Task: estimate the CCSD(T)//ωB97X-D3(BJ) result for dissociative ionization of gaseous Pb(OH)₃ by electron impact to give Pb(OH)₂ + OH⁺ + 2 e⁻ (remark: not checked against measurements).
Answer: thermochemical reaction threshold ΔE(0 K) 13.77 eV

Q: What does LAK ΔSCF on r²SCAN geometries give for an In atom (with a share of the trapped electrons; neighbours O at 2.13, 2.17 and 2.20 Å; nearest metal Zn at 2.58 Å; 2.58 Å from the defect) at interstitial H (charge -1; as a hydroxyl; nearest metals Ga at 2.4 Å, Zn at 2.5 Å, Zn at 2.5 Å, In at 2.6 Å and In at 3.1 Å) in reduced-density amorphous InGaZnO₄ (ρ = 5.24 g cm⁻³) (remark: not checked against measurements; a learned potential made the glass; metals trap two of the electrons, and in HSE06 such forms are almost never as stable as charge +1; includes a lasting rearrangement of the glass; without the cell's charged background, about 0.2 eV higher per unit of positive charge)?
A: The In 3d core-level shift (CLS) from the mean In binding energy in the pristine film is -0.27 eV.

Q: What does CCSD(T)//ωB97X-D3(BJ) give for the gas-phase dissociation AlH(vinyl) → Al(vinyl) + H (remark: not checked against measurements)?
A: The 0 K bond dissociation energy is 1.93 eV.

Task: estimate the r²SCAN on HSE06 geometries result for As_Si-B_Si in α-quartz silicon(IV) oxide [P3₂21] (charge -1, spin 1/2, about C1 symmetry, nucleus: O with 1 Si at 1.61 Å and 1 As at 1.76 Å, 1.76 Å from the atom with the most spin) (remark: this charge is never the stable one).
Answer: eQV_zz/h at the ¹⁷O nucleus -7.56 MHz and local spin population from Voronoi analysis 0.025 electrons

Task: estimate the DFT (PBEsol) result for the rutile phase of TiO₂ ((110) film at -2% biaxial strain, space group Imma, the ideal rutile cell's axes a ≤ b) (remark: the same calculation in PBEsol on the r2SCAN+rVV10 structure missed its lab check).
Answer: aa component of the electronic dielectric tensor 6.97, high-frequency dielectric constant along b 6.97 and ε∞ (E ∥ c) 8.43

Q: What does r2SCAN meta-GGA give for a Si_Al center in aluminium arsenide (AlAs) (global-minimum configuration found for each charge state) (remark: not checked against measurements)?
A: The triply degenerate eigenvalue of the elastic dipole tensor (q = +1, EF = Ev, > 0 for dilatation of the crystal) is -1.9 eV.

Task: estimate the RPBE ΔSCF on r²SCAN+rVV10 geometries result for a Si atom (in ClSi; bonded to Cl, and to 4 W of the surface) of reacted Si2Cl6 (split into ClSi (on W), Cl2Si (on W) and 3 × Cl (on W)) on uncovered (110) face of tungsten (at a coverage of 0.88/nm²) (remark: its lab check passed, but had no case like this; other products may be lower).
Answer: Si 2p3/2 binding energy (referenced to the Fermi level, calibrated to one measured line) 99.57 eV

Q: What does ωB97M-V/SMD//B3LYP-D4 give for H₃O⁺-mediated Ga–P bond hydrolysis in Ga(OH)₂(H₂O)–PH₂ (GaP cluster model) in aqueous solution (no further explicit waters, etchant at 1 mol/L, hydrolysis) (remark: this method missed its lab check; the metal has fewer neighbors than in many solids, so may react far more easily than its film; the metal may hold too few waters; with so few waters the separated reactants lie too high, so the etchant seems too reactive; ωB97M-V's barriers on metals are below measured ones)?
A: The Gibbs free energy barrier at 25 °C (largest rise from the reactants or any preceding minimum) is 84.6 kJ mol⁻¹ and the log10 of the per-bond transition state theory rate in s⁻¹ at 25 °C in 1 M etchant is -2.0.